DFT results

When LiBe4P3 (R-3m) is calculated with r²SCAN, the formation enthalpy is -0.4 eV/atom.
We ran r2SCAN+rVV10 on C20H16Cl2N4O8Pt (P-1) and found that its occupation n_2p per N atom is 3.5, its occupied N 2p band center relative to the valence band maximum is -5.43 eV, its occupation n_1s per H atom is 0.7, its occupied H 1s band center relative to the valence band maximum is -5.83 eV, its occupation n_5d per Pt atom is 8.4 and its occupied Pt 5d band center relative to the valence band maximum is -1.54 eV.